{"compound": "rhombohedral Al₇Ag", "space_group": "R3̄m", "method": "MACE-MPA-0 (machine-learned potential)", "atomic volume [Å³/atom]": 16.6}